Calculated properties

## interstitial O at the (10 $\bar{6}$ $\bar{4}$ 1)/(8 $\bar{6}$ $\bar{2}$ $\bar{9}$) asymmetric grain boundary (70°) of hcp Ru, site ranked 1 of 137 from the most stable by a learned potential, 0.99 solute atoms per nm²
r²SCAN results
closest O-Ru approach: 1.98 Å
Bader partial charge on the O solute: -0.99 e
Voronoi volume of the O solute: 12.3 Å^3